HISS run on monoclinic HfO2 (space group P21/c), La on Hf's site next to a vacancy of O, on the O site with 3 Hf neighbours at a mean 2.08 Å, net spin 1 μB at charge +2 and 0 μB at charge +1 (remark: such values missed their lab check) finished: E_em for electron capture at q = +2 (vertical, if radiative) = 4.38 eV
HSE run on β-silicon nitride, Nb replacing Si, net spin 0 μB at charge +1 and 1 μB at charge 0 (remark: such energies were too low in their lab check) finished: E_em for electron capture at q = +1 (vertical, if radiative) = 2.50 eV, optical ionization energy (vertical) for electron detrapping from charge 0 = 3.93 eV, E_em for hole capture at q = 0 (vertical, if radiative) = 1.83 eV, E_opt (vertical), hole photoionization to the valence band from charge +1 = 3.26 eV
DD-r2SCAN run on wurtzite GaN (space group P63mc), interstitial W, net spin 0 μB at charge +4 and 1 μB at charge +3, in a metastable form at charge +4 (remark: such values missed their lab check) finished: E_em for electron capture at q = +4 (vertical, if radiative) = 1.94 eV, optical ionization energy (vertical) for electron detrapping from charge +3 = 3.31 eV, E_em for hole capture at q = +3 (vertical, if radiative) = 0.38 eV, E_opt (vertical), hole photoionization to the valence band from charge +4 = 1.75 eV
r²SCAN run on 4H-silicon carbide (space group P6₃mc), Be replacing C, on the quasi-cubic site of C, net spin 2 μB at charge +2 and 3 μB at charge +1, in a metastable form at charge +2 (remark: it has rearranged away from the named sites; one charge is never the lowest (negative U); such energies were too low in their lab check) finished: E_em for electron capture at q = +2 (vertical, if radiative) = 1.04 eV, E_opt (vertical), hole photoionization to the valence band from charge +2 = 1.57 eV
DD-r2SCAN run on diamond cubic silicon (space group Fd3̄m), Sc interstitial, net spin 1 μB at charge +2 and 2 μB at charge +1 (remark: the spin is unsure; such values missed their lab check) finished: E_em for electron capture at q = +2 (vertical, if radiative) = 0.60 eV, optical ionization energy (vertical) for electron detrapping from charge +1 = 0.72 eV, E_em for hole capture at q = +1 (vertical, if radiative) = 0.43 eV, E_opt (vertical), hole photoionization to the valence band from charge +2 = 0.55 eV
r²SCAN run on α-quartz silicon dioxide (space group P3₂21), O vacancy next to Hf replacing Si, net spin 1 μB at charge +1 and 0 μB at charge 0 (remark: one charge is never the lowest (negative U); such energies were too low in their lab check) finished: E_em for electron capture at q = +1 (vertical, if radiative) = 3.27 eV, optical ionization energy (vertical) for electron detrapping from charge 0 = 6.17 eV, E_em for hole capture at q = 0 (vertical, if radiative) = 0.44 eV, E_opt (vertical), hole photoionization to the valence band from charge +1 = 3.33 eV